DFT results

the gas-phase dissociation IrO2I2 → IrOI2 + O by r2SCAN-D4//ωB97X-D3(BJ) (remark: not checked against measurements) → energy required to break the bond at T = 0 K 3.87 eV